Simulation summary

YBe$_{2}$N$_{2}$Br (space group P$\bar{6}$m2), neutral Y monovacancy, 24-atom cell, from the pure elements by MACE-MPA-0 (machine-learned potential) → formation energy E$_{f}$ 2.51 eV
TiCaSiO$_{5}$ (space group C2/c), neutral Ti antisite on the Si site, 32-atom cell, from the pure elements by GGA-PBEsol → formation energy E$_{f}$ -0.12 eV